With r2SCAN with HSE06's shift, we obtain for glassy Sn–Ge–Te–S (5 at.% Sn, 12 at.% Ge, 38 at.% Te and 45 at.% S) (remark: a learned potential made the glass; this method failed a lab check: Tauc gap, between like materials) a computed Tauc gap of 1.03 eV.